ZrGeTe3 [No. 62]
functional: Boltzmann equation in r²SCAN+rVV10
off-diagonal fraction κ_OD/κ_L at 300 K (BTE, r2SCAN): 5.17 %
ratio of κ_L in the most conductive direction to that in the least conductive at 300 K (Boltzmann transport, r²SCAN): 8.04
κ_lat along the lowest-conductivity axis (T = 300 K, BTE, r²SCAN): 0.47 W/m-K
mean ratio of phonon line width to phonon frequency at 300 K (DFT-BTE, r2SCAN): 2.14 %
isotropically averaged lattice contribution to the thermal conductivity at 300 K (vdW-corrected r2SCAN): 1.59 W/m-K